First-principles data

According to PBEsol, tetragonal strontium zirconium trioxide [P4mm] has a ΔH_f of -3.3 eV per atom. As measured, SrZrO3 (Pnma) has a formation enthalpy of -3.6634 eV/atom (298 K).
At the r²SCAN level, a 2D slab of SnCl₅ (remark: doubtful: it includes the strain energy of another functional's geometry) shows a ΔH_f of -0.4 eV per atom.
At the PBE level, cubic LaLiCs₂I₆ [Fm3̄m] shows a ΔH_f of -1.6 eV per atom.
At the PBE level, perovskite MgCNi₃ shows a ΔH_f of -0.2 eV per atom.
According to PET-OMAD-S (machine-learned potential), tetragonal In₂YBN₄ [I4/mmm] has a ΔH_f of -0.1 eV per atom.
At the LDA level, tetragonal NbTiPb₂O₆ [P4/mmm] (remark: doubtful: it includes the strain energy of another functional's geometry) shows a ΔH_f of -2.5 eV per atom.
At the PBEsol level, cubic BaSb₂ [Pa3̄] shows a ΔH_f of -0.2 eV per atom.
According to PBEsol, orthorhombic TaSbSe₅ [Cmcm] has a ΔH_f of 0.0 eV per atom.
At the PBEsol level, rhombohedral GaIn₃O₆ [R3̄] (R3̄ ordering, 12% unlike pairs) shows a ΔH_f of -1.7 eV per atom.
At the WC level, monoclinic SnSi₄ [Cm] (remark: doubtful: it includes the strain energy of another functional's geometry) shows a ΔH_f of 0.1 eV per atom.
According to LDA+SOC, trigonal Ge₃SSeTe [P3m1] (remark: doubtful: it includes the strain energy of another functional's geometry) has a ΔH_f of -0.2 eV per atom.
At the PBE+D3(BJ) level, trigonal Ta₄SSe₇ [P3m1] shows a ΔH_f of -0.9 eV per atom.
At the PET-MAD-S 1.6 (machine-learned potential) level, Pt2SSe3 [P21/m] (remark: doubtful: it includes the strain energy of another functional's geometry) shows a ΔH_f of -0.4 eV per atom.
At the rev-vdW-DF2 level, trigonal GeSi₂C₃ [P3m1] shows a ΔH_f of 0.8 eV per atom.
According to r2SCAN+rVV10, monoclinic MnSbTe₃ [C2/m] (remark: doubtful: it includes the strain energy of another functional's geometry) has a ΔH_f of -0.2 eV per atom.
At the PBEsol level, ZnGeN2 [R-3m] shows a ΔH_f of 0.1 eV per atom.
At the MACE-MPA-0 (machine-learned potential) level, orthorhombic V₂TaCN₂ [Amm2] shows a ΔH_f of -0.7 eV per atom.
According to PBEsol, monoclinic Ga₂Sc₈YLaN₁₂ [C2/m] has a ΔH_f of -1.5 eV per atom.
At the PET-OMAD-S (machine-learned potential) level, TaNbP2 [R-3m] shows a ΔH_f of -0.6 eV per atom.
According to PET-MAD-S 1.6+D3(BJ) (machine-learned potential), monoclinic TaInS₂Se₂ [Pm] has a ΔH_f of -0.8 eV per atom.
At the LDA level, hexagonal WTaS₂Se₂ [P6̄m2] (remark: doubtful: it includes the strain energy of another functional's geometry) shows a ΔH_f of -0.9 eV per atom.
At the PBEsol level, tetragonal SnZnCu₂O₄ [I4̄] shows a ΔH_f of -1.0 eV per atom.
According to PBE, a sheet of Nb2SSe3 has a ΔH_f of -0.9 eV per atom.
At the RPBE level, wurtzite GaAs [P63mc] shows a ΔH_f of -0.4 eV per atom. In the lab, GaAs (F-43m) shows a formation enthalpy of -17 kcal/mol (298 K).